Simulation summary

| Formula | Theory | Remark | Result |
|---|---|---|---|
| GaSb(110)/IrGa interface | r2SCAN | - | interfacial energy 0.57 J/m2 |
| t-HfO₂(100) grown on Zn₂SnO₄(100) [spinel (110)] | r2SCAN+rVV10 | - | work per unit area to separate the interface into two free surfaces 2.30 J/m2; minimum interfacial distance 1.94 Å; interface dipole barrier -1.44 eV |
| ZnTe(110) grown on PbTi₃O₇(100) | r2SCAN+rVV10 | - | work per unit area to separate the interface into two free surfaces 0.27 J/m2; minimum interfacial distance 1.99 Å; interface dipole barrier 0.79 eV |
| ErMg(110) grown on SiGe(110) | r2SCAN+rVV10 | this method failed a lab check: work of separation | work per unit area to separate the interface into two free surfaces 2.88 J/m2 |